First-principles data

compound & space group & system & method & result \\
\hline
Al8NP7 & No. 115 & P(N) (q = 0), 64-site supercell & GW (G0W0@r2SCAN) & calculated largest energy gap near the Fermi level 1.916 eV; calculated ε(lowest unoccupied) − ε(highest occupied) 1.916 eV \\
BiTe2 (bismuth telluride) & No. 12 & two-dimensional crystal, 3 layers thick & PBEsol+D3(BJ) & electron affinity χ 4.04 eV \\
Mg4AgGa5 intermetallic & No. 123 & (110) slab, 6.3 Å thick film & r2SCAN+SOC & work function Φ 3.94 eV \\
Sc2C (scandium carbide) & No. 164 & Co(Sc), substituted fraction x = 1/18 & PBEsol & ΔE_sub 1.33 eV \\